Calculated properties

Compound, Space group, Case, Functional, Remark, Result
Zr2PtGe2, P4/mbm, "(100) surface, 6.5 Å film", HISS, doubtful: it includes the strain energy of another functional's geometry, surface formation energy 1.75 J m⁻²
YGaSe2, "R-3m, no. 166", "neutral Se_{Ga} defect, 28-site supercell, all Δμ = 0 relative to the elemental phases", HSE06, doubtful: it includes the strain energy of another functional's geometry, defect formation enthalpy ΔHf 2.76 eV